Formula; Symmetry; System; Method; Remark; Result
trigonal Hf3TaP4; P3m1; -; BEEF-vdW; -; density of states within about 0.2 eV of the Fermi level 0.329 states/eV per atom
cubic YWF6; Fm-3m; +1% biaxial strain in the (001) plane, other dimensions held; DFT (PBEsol); -; "density of states within about 0.2 eV of the Fermi level 1.612 states/eV per atom; energy relative to the unstrained cell 2.465 meV/atom; mean in-plane stress, positive in tension 2.471 GPa"
tetragonal HgAl8; I4/mmm; -; DFT (PBEsol); doubtful; density of states within about 0.2 eV of the Fermi level 0.327 states/eV per atom
HfTa4Mo; Amm2; -; AM05; -; density of states within about 0.2 eV of the Fermi level 1.332 states/eV per atom